the reaction N2H4* → NH2NH* + H* on Ru(0001) precovered with 5.9 NH per nm², 1.02 nm² cell
functional: r²SCAN+rVV10//rev-vdW-DF2
remark: not checked against measurements
reaction energy (each species adsorbed separately): -0.63 eV

the reaction BHCl2* → BHCl* + Cl* on Mo(321)
functional: RPBE//rev-vdW-DF2
remark: not checked against measurements
reaction energy (each species adsorbed separately): -1.38 eV